hexagonal TaSnSe2(11-20) slab (space group P6_3/mmc), slab thickness = 6.8 Å / rev-vdW-DF2 / DOS within ~0.2 eV of EF 0.296 states/eV per atom
HfCo2NiSi5 (space group P3m1), neutral Si vacancy (site 4 of 5), 36-atom cell, from the pure elements / DFT-PBEsol / E_form 2.82 eV
tetragonal K3In2Br5 (space group I4/mmm) / r²SCAN+rVV10 / calculated largest spacing between adjacent energy levels near the Fermi level 2.008 eV / calculated E_gap (HOMO-LUMO) 2.008 eV
hexagonal YHfCoAs2(11-20) slab (space group P6_3mc), slab thickness = 8.0 Å / DFT-PBEsol / surface formation energy 1.83 J m-2